Crystal; Space group; System; Method; Remark; Result
Al2SrBa2As4; C2/m; lattice fixed to that of Ba2CaAl2As4; DFT-r2SCAN; -; "avg. NN distance rNN 2.692 Å; mean Sr-site bond distance (CN = 10) 3.263 Å"
NiCu2SiO4; P2/m; +1.6% [001] uniaxial strain, lateral dimensions fixed; DFT-HSE06; -; "avg. NN distance rNN 1.845 Å; minimum first-shell coordination distance d_min of Cu 1.876 Å; longest Cu bond length in the first coordination shell 1.890 Å"
GeSi7C8; F-43m; lattice fixed to that of SnSi7C8; DFT-r2SCAN; -; "avg. NN distance rNN 1.916 Å; mean Ge-site bond distance (CN = 4) 1.978 Å"
MgBaO2; Pmma; -; DFT-r2SCAN; doubtful: two programs disagree under PBEsol; "avg. NN distance rNN 2.296 Å; average nearest-neighbor distance around Mg (CN = 6) 2.426 Å"